First-principles data

compound & symmetry & system & functional & remark & result \\
\hline
Zr4NO & I41md & - & r2SCAN & - & unit cell dimension a 7.645 angstrom; lattice parameter c 6.601 angstrom; density ρ 6.799 g/cm^3; ⟨d$_{NN}$⟩ 2.241 angstrom \\
MoFeIr$_2$ & P4/mmm & -2.4% uniaxial strain along [001] & PBEsol & - & calculated bandgap 0.00 eV \\
SrCaSc4O8 & Amm2 & - & HSE06 & - & calculated bandgap 4.46 eV \\
ordered Hg$_{0.25}$Zn$_{0.75}$S & P3m1 & -2% biaxial strain in the (0001) plane & r2SCAN & doubtful & static dielectric constant 10.7 \\